Computed values

With GGA-PBEsol, we obtain for PbLi2 [Fm-3m, no. 225] a mass per unit volume of 5.186 g cm⁻³, an average distance from each atom to its closest neighbor of 2.843 angstrom, a cell parameter a of 6.566 angstrom and a Li-site bond length averaged over the 4 nearest neighbours of 2.843 angstrom.
Calculations on Al2O3 [R3m, no. 160] (+1.5% uniaxial strain along [11-20]) with GGA-PBE yield a cell parameter a of 3.028 angstrom, a c of 17.47 angstrom, a mass per unit volume of 3.621 g cm⁻³, an average distance from each atom to its closest neighbor of 1.877 angstrom, a minimum distance from O to its nearest neighbors of 1.757 angstrom and a first-shell O bond distance (max.) of 2.025 angstrom. In the lab, unstrained Al2O3 (phase not stated) shows a density of 3.9 g/cm³ (alumina).